Computed values

r²SCAN+rVV10 shifted to the HSE06 gap predicts that α-Mg<sub>3</sub>Sb<sub>2</sub> has a n(E ⊥ c) at 589 nm of 4.15 and a refractive index n in the crystallographic c direction at λ = 589 nm of 4.86.